First-principles data

The (100) surface of AgO4I [I-42m] (5.2 Å film) was studied in r2SCAN (remark: doubtful: it includes the strain energy of another functional's geometry), where its surface energy equals 0.18 J/m2.

The neutral Te vacancy (site 4 of 4) in ordered W0.25Mo0.75Te2 [No. 187] (36-atom simulation cell, with respect to the elemental phases) was studied in PET-OMat-S (machine-learned potential) (remark: doubtful: it includes the strain energy of another functional's geometry), where its defect formation energy equals 2.07 eV.

ThCr2Si2-type BaRh2As2 was studied in PBEsol, where its computed band gap equals 0.00 eV.

Within r2SCAN, a (010) film of Fe2Co (about 8 Å thick ({110} on the underlying cubic axes), with Ru for the outermost Fe) is found to have a density of states within about 0.2 eV of the Fermi level of 0.911 states/eV per atom, a spin polarisation near the Fermi level of -15.98 % and a largest spin moment on one atom of 2.807 μB.